Simulation summary

orthorhombic C2N2Se2 in No. 19; r2SCAN+rVV10; shear modulus G: 5 GPa; E: 14 GPa
tetragonal Ni2CuC2 (nickel copper carbide) in No. 127; r2SCAN meta-GGA; calculated bandgap energy: 0.00 eV